Ti4Mo3 [C2/m], (001) facet, d_slab = 10.4 Å
functional: HSEsol
workfunction: 3.8 eV

CaInN, film with its surfaces parallel to the (100) planes, roughly 11 angstroms thick, using the ordered phase's crystallographic axes
functional: hybrid DFT (HSE06)
remark: doubtful
workfunction: 3.0 eV

Sc4HfPd5 [P4/mmm], (110) surface, 9.2 Å film
functional: DFT-PBEsol
workfunction: 3.7 eV

V3Ir [Fm-3m], (110) facet, d_slab = 8.4 Å
functional: hybrid DFT (HSE06)
workfunction: 4.8 eV

TaIrSi [Pnma], (001) facet, d_slab = 14.5 Å
functional: r2SCAN+D3(BJ)
workfunction: 4.5 eV

SrFeB [P4/nmm], (100) surface, 7.4 Å film
functional: hybrid DFT (HSE06)
remark: doubtful
workfunction: 3.1 eV

Ni3Si4 [R-3m], (10-11) facet, d_slab = 9.3 Å
functional: hybrid DFT (HSE06)
workfunction: 5.0 eV

V3W6Cr2, (110) film, about 8 Å thick (on the ordered crystal's own axes), with Mo for the outermost Cr
functional: vdW-DF3-opt2
workfunction: 4.7 eV

Mg4ZnGa [P4/mmm], (110) facet, d_slab = 6.9 Å
functional: DFT (r2SCAN)
workfunction: 3.9 eV

MgSc2B6 [P6/mmm], (10-10) facet, d_slab = 9.3 Å
functional: hybrid DFT (HSE06)
workfunction: 3.9 eV

Ca3Zn2Si4 [C2/m], (110) facet, d_slab = 7.7 Å
functional: r2SCAN+D4
workfunction: 3.5 eV

FeCo2Ni2 [R3m], (11-20) facet, d_slab = 7.4 Å
functional: vdW-DF2
workfunction: 4.7 eV